First-principles data

MgZnAl$_{4}$O$_{8}$ (Cm), under biaxial strain of +0.75% in the (001) plane by DFT-r2SCAN => lattice constant a 17.05 Å, lattice constant b 3.082 Å, lattice constant c 5.248 Å, density 3.945 g/cm³, mean distance to the nearest neighbour 1.893 Å, shortest distance from Al to its first shell of neighbours 1.762 Å
VSnS$_{4}$ (Cmmm) by DFT-PBE => density of states within about 0.2 eV of the Fermi level 0.366 states/eV per atom, spin polarisation near the Fermi level 67.61 %, largest spin moment on one atom 1.106 μB
Cs$_{2}$PbZnBr$_{6}$ (Pmm2), at a pressure of 2 GPa by DFT (LDA) => volume 31.4 Å³/atom
Cr$_{2}$Si (P$\bar{3}$m1) by DFT-PBE (remark: doubtful) => volume 11.9 Å³/atom
MnPd$_{2}$Sb (Pm$\bar{3}$m) by DFT-PBE => density 9.405 g/cm³, mean distance to the nearest neighbour 2.736 Å, lattice constant a 6.504 Å
YInGa$_{2}$O$_{6}$ (R3) by DFT-PBEsol => mean electron mass 0.26 m_e
HgCd$_{3}$S$_{2}$Se$_{2}$ (P3m1), under biaxial strain of +2% in the (0001) plane by DFT-PBEsol => energy relative to the unstrained cell 5.419 meV/atom, mean in-plane stress, positive in tension 1.726 GPa
gallium monosulfide (GaS) (R3m) by PBE+D3(BJ) => hole mass (harmonic mean over directions) 0.398 m_e